Computed values

crystal	space group	method	result
HfTiNbGa	Cmm2, orthorhombic	rVV10	density of electronic states g(E) within roughly 0.4 eV on either side of the Fermi level 1.060 states/eV per atom
BaHfP<sub>2</sub>	C2/m, monoclinic	r²SCAN+SOC	density of electronic states g(E) within roughly 0.4 eV on either side of the Fermi level 0.149 states/eV per atom
RuIr<sub>3</sub>	Pm-3m, cubic	PBEsol	density of electronic states g(E) within roughly 0.4 eV on either side of the Fermi level 0.915 states/eV per atom; ω<sub>max</sub>(Γ) of the simulation cell 243.5 cm⁻¹
Mg<sub>3</sub>AlB<sub>8</sub>	P6/mmm, hexagonal	HSE06	density of electronic states g(E) within roughly 0.4 eV on either side of the Fermi level 0.153 states/eV per atom
C16 Zr<sub>2</sub>Fe	-	r2SCAN	density of electronic states g(E) within roughly 0.4 eV on either side of the Fermi level 0.965 states/eV per atom; ω<sub>max</sub>(Γ) of the simulation cell 253.2 cm⁻¹
3R-NbS<sub>2</sub>	R3m, rhombohedral	TM	density of electronic states g(E) within roughly 0.4 eV on either side of the Fermi level 0.711 states/eV per atom
Pb<sub>7</sub>Si<sub>3</sub>C<sub>4</sub>	R3m, rhombohedral	LDA	density of electronic states g(E) within roughly 0.4 eV on either side of the Fermi level 0.350 states/eV per atom
Ta<sub>4</sub>Te<sub>5</sub>Se<sub>3</sub>	Cm, monoclinic	HSEsol	density of electronic states g(E) within roughly 0.4 eV on either side of the Fermi level 0.447 states/eV per atom
Ag<sub>2</sub>ZnIn	Fmmm, orthorhombic	LDA	density of electronic states g(E) within roughly 0.4 eV on either side of the Fermi level 0.301 states/eV per atom
Fe8SbAs3	I4mm	HSE06	density of electronic states g(E) within roughly 0.4 eV on either side of the Fermi level 0.340 states/eV per atom; spin polarization near the Fermi level -27.51 %; highest spin moment of any atom 3.279 μB; mixing energy relative to Fe<sub>2</sub>As and Fe<sub>2</sub>Sb in the P4/nmm structure 27.10 meV per atom
Mn<sub>5</sub>Fe<sub>3</sub>	R32, rhombohedral	PBEsol	density of electronic states g(E) within roughly 0.4 eV on either side of the Fermi level 1.447 states/eV per atom; spin polarization near the Fermi level 10.40 %; Hill-averaged shear modulus G<sub>H</sub> 111.8 GPa; Hill-averaged Young's modulus 280.8 GPa; ω<sub>max</sub>(Γ) of the simulation cell 369.9 cm⁻¹; highest spin moment of any atom 1.640 μB
zinc-blende GaBi	-	WC	density of electronic states g(E) within roughly 0.4 eV on either side of the Fermi level 0.115 states/eV per atom
Zr3Ti3Te4	Amm2	HSE06+D3(BJ)	density of electronic states g(E) within roughly 0.4 eV on either side of the Fermi level 0.439 states/eV per atom; Hill-averaged shear modulus G<sub>H</sub> 60.85 GPa; Hill-averaged Young's modulus 144.3 GPa; ω<sub>max</sub>(Γ) of the simulation cell 274.6 cm⁻¹; Voigt-Reuss-Hill Poisson ratio ν<sub>VRH</sub> 0.186
Rb<sub>2</sub>KPdCl<sub>4</sub>F<sub>2</sub>	C2/m, monoclinic	vdW-DF3-opt1	density of electronic states g(E) within roughly 0.4 eV on either side of the Fermi level 0.328 states/eV per atom
MgIn<sub>2</sub>Sc<sub>3</sub>Cu<sub>6</sub>	Immm, orthorhombic	PBEsol	density of electronic states g(E) within roughly 0.4 eV on either side of the Fermi level 0.477 states/eV per atom; Hill-averaged shear modulus G<sub>H</sub> 47.21 GPa; Hill-averaged Young's modulus 122.8 GPa; ω<sub>max</sub>(Γ) of the simulation cell 290.6 cm⁻¹; mixing energy relative to MgScCu<sub>2</sub> and InScCu<sub>2</sub> in the Fm-3m structure 3.367 meV per atom; Voigt-Reuss-Hill Poisson ratio ν<sub>VRH</sub> 0.301
Hf<sub>3</sub>Nb<sub>5</sub>Ru<sub>4</sub>	I4/mmm, tetragonal	HSE06	density of electronic states g(E) within roughly 0.4 eV on either side of the Fermi level 0.439 states/eV per atom; ω<sub>max</sub>(Γ) of the simulation cell 229.4 cm⁻¹; mixing energy relative to Hf<sub>2</sub>Ru and Nb<sub>2</sub>Ru in the P4/mmm structure 44.69 meV per atom